First-principles data

r2SCAN predicts that Sr2TlInBrCl5 [P1] has a static k value of 13.3.
PBEsol predicts that BaTiP2S8 [P-3] (+4.5% biaxial strain in the (0001) plane, other dimensions held) (remark: doubtful) has a static k value of 33.7.
GAM gives CsNO2 (caesium nitrite) [C2] a static k value of 5.0.
PBEsol predicts that PbB2SiO6 [R-3] (on the lattice of PbB2GeO6) has a static k value of 25.2.
r2SCAN gives Li2TlGaTe4 [I-4] (uniaxial strain ε = -1% along [001]) a static k value of 11.5.
PBEsol gives AlAsS4 [I-4] a static k value of 8.8.
PBEsol predicts that FrLaO2 [P63/mmc] (using the FrYO2 cell parameters) has a static k value of 16.5.
PBEsol predicts that Rb6OTe2 [Fm-3m] has a static k value of 10.0.
r2SCAN+D3(BJ) predicts that K2TiTeO6 [Fm-3m] has a static k value of 34.3.
r2SCAN predicts that BeCd3S2Se2 [R3m] ((10-10) biaxial strain, ε = +0.5%) (remark: doubtful) has a static k value of 9.8.
PBEsol predicts that KHSe [R3m] has a static k value of 6.2.
r2SCAN predicts that Sr2ScTaO6 [I4/m] has a static k value of 34.6.
r2SCAN gives SrCa2O3 [P-3m1] (external pressure of 3 GPa) a static k value of 14.2.
r2SCAN predicts that NaAlAsH [P63mc] (external pressure of 12 GPa) has a static k value of 8.4.
r2SCAN predicts that BaYCuS3 [Cmcm] ([001], [010] shear strain component = +2.25%) has a static k value of 14.0.
r2SCAN predicts that NaClF2 [P63/mmc] has a static k value of 7.2.
PBEsol predicts that BaSrPdPtH8 [Cm] has a static k value of 12.5.
PBEsol predicts that LaScIn2O6 [R-3] has a static k value of 16.3.
PBEsol predicts that foordite tin niobate has a static k value of 74.5.
r2SCAN gives AuAlS2 [R-3m] a static k value of 9.7.
r2SCAN predicts that Zn2Sb2O7 [C2/m] has a static k value of 10.2.
r2SCAN gives Rb3HCl2 [P-3m1] a static k value of 5.7.
r2SCAN predicts that GaB4As3PSb [P1] (uniaxial strain ε = -0.8% along [100]) has a static k value of 10.9.
PBEsol predicts that ScAlWO6 [P-31c] has a static k value of 28.7.
PBEsol gives SrAg2O2 [I41/amd] (remark: doubtful: two programs disagree under PBEsol) a static k value of 26.3.
r2SCAN gives Ca2ZnO3 [Cc] a static k value of 7.7.
r2SCAN predicts that NaCl-type thallium monobromide has a static k value of 17.4. Experimentally, TlBr (Pm-3m) has a static permittivity of 29.8 (table mostly at 300 K).
r2SCAN+D3(BJ) gives HfSnO4 [I-4m2] a static k value of 10.0.
r2SCAN+D3(BJ) predicts that Ba3SiO5 (tribarium silicate) [I4/mcm] has a static k value of 20.8.
r2SCAN predicts that Cd5BeS4Se2 [Pmm2] has a static k value of 10.1.
r2SCAN gives NaAg2ScCl6 [R-3] (+2% uniaxial strain along [1-100], other dimensions held) a static k value of 10.3.
r2SCAN gives ZnBr3 [C2] a static k value of 6.2.